Simulation summary

| compound | space group | system | functional | result |
|---|---|---|---|---|
| sodium niobate | Amm2, no. 38 | under uniaxial strain of -3% in the [010] direction, other dimensions fixed | DFT-PBEsol | strain energy Es 9.497 meV atom⁻¹; uniaxial normal stress (compression negative) -8.559 GPa |
| CuAl7 | C2/m | -1.2% biaxial strain in the (001) plane | DFT-PBEsol | density of electronic states g(E) within roughly 0.2 eV on either side of the Fermi level 0.369 states/eV per atom; strain energy Es 2.103 meV atom⁻¹; mean in-plane stress σ∥ (positive = tensile) -1.924 GPa |